Calculated properties

| compound | method | remark | result |
|---|---|---|---|
| O-terminated diamond(100)–VCoSi interface | r²SCAN | - | interface energy per unit area -2.73 J/m² |
| crystalline VWN2 in contact with a-ZrO2 | r²SCAN | a learned potential made the glass; this method failed its lab check | Φm,eff 3.659 eV |